[HSE06 + spin-orbit coupling] Hf3ZrO8 [P1, triclinic], n-type conduction: maximum PF/τ at 300 K = 12 ×10¹⁰ W/(m K² s), maximum PF/τ at 600 K = 28 ×10¹⁰ W/(m K² s), maximum PF/τ at 900 K = 39 ×10¹⁰ W/(m K² s)
[HSE06 + spin-orbit coupling] Ta2Rh2GaSb [I-42d, tetragonal], p-type conduction: (S²σ/τ)_max at T = 300 K subject to abs(S) ≥ 100 μV/K = 7.3 ×10¹⁰ W/(m K² s)
[r2SCAN + spin-orbit coupling] strontium feldspar (SrAl2Si2O8), p-type conduction (remark: The holes are so heavy that they may hop rather than move in bands, which the calculation assumes): maximum PF/τ at 300 K = 4.2 ×10¹⁰ W/(m K² s), maximum PF/τ at 600 K = 4.0 ×10¹⁰ W/(m K² s), maximum PF/τ at 900 K = 5.1 ×10¹⁰ W/(m K² s)
[HSE] Nd2O2Se [P-3m1, trigonal], n-type conduction: maximum PF/τ at 300 K = 6.4 ×10¹⁰ W/(m K² s), maximum PF/τ at 600 K = 17 ×10¹⁰ W/(m K² s), maximum PF/τ at 900 K = 31 ×10¹⁰ W/(m K² s)
[r2SCAN + spin-orbit coupling] Ag2PdSnF8 [P-1, triclinic], n-type conduction (remark: The undoped crystal's own electrons and holes change the coefficient by 10 μV/K or more up to 10¹⁸ per cm³ at 900 K, and the second set's often at heavier doping and lower temperature too. Those values hang on the gap, and on giving electrons and holes the same relaxation time. r2SCAN usually makes a gap too narrow. HSE06 gives these bands a gap of 2.94 eV): maximum PF/τ at 300 K = 11 ×10¹⁰ W/(m K² s), maximum PF/τ at 600 K = 14 ×10¹⁰ W/(m K² s), maximum PF/τ at 900 K = 12 ×10¹⁰ W/(m K² s)
[r2SCAN + spin-orbit coupling] ZrOS [P2_13, cubic], p-type conduction: (S²σ/τ)_max at T = 300 K subject to abs(S) ≥ 100 μV/K = 8.7 ×10¹⁰ W/(m K² s)
[r2SCAN + spin-orbit coupling] NaMgF3 [Cmcm], holes (remark: The holes are so heavy that they may hop rather than move in bands, which the calculation assumes): maximum PF/τ at 300 K = 27 ×10¹⁰ W/(m K² s), maximum PF/τ at 600 K = 33 ×10¹⁰ W/(m K² s), maximum PF/τ at 900 K = 32 ×10¹⁰ W/(m K² s)
[HSE06 + spin-orbit coupling] MgS2O7 [P-1, triclinic], p-type conduction (remark: The holes are so heavy that they may hop rather than move in bands, which the calculation assumes): maximum PF/τ at 300 K = 4.2 ×10¹⁰ W/(m K² s), maximum PF/τ at 600 K = 3.7 ×10¹⁰ W/(m K² s), maximum PF/τ at 900 K = 3.3 ×10¹⁰ W/(m K² s)
[r2SCAN + spin-orbit coupling] Pb2TmSbO6 [R-3, rhombohedral], n-type conduction: maximum PF/τ at 300 K = 9.1 ×10¹⁰ W/(m K² s), maximum PF/τ at 600 K = 24 ×10¹⁰ W/(m K² s), maximum PF/τ at 900 K = 40 ×10¹⁰ W/(m K² s)
[HSE06 + spin-orbit coupling] Au3SbS3 [R3c, rhombohedral], p-type conduction: (S²σ/τ)_max at T = 300 K subject to abs(S) ≥ 100 μV/K = 3.0 ×10¹⁰ W/(m K² s)
[r2SCAN + spin-orbit coupling] K2LiBO3 [C2], electrons: maximum PF/τ at 300 K = 3.1 ×10¹⁰ W/(m K² s), maximum PF/τ at 600 K = 8.5 ×10¹⁰ W/(m K² s), maximum PF/τ at 900 K = 15 ×10¹⁰ W/(m K² s)
[r2SCAN + spin-orbit coupling] Sr3WN4 [Pmn21], holes: (S²σ/τ)_max at T = 300 K subject to abs(S) ≥ 100 μV/K = 7.0 ×10¹⁰ W/(m K² s)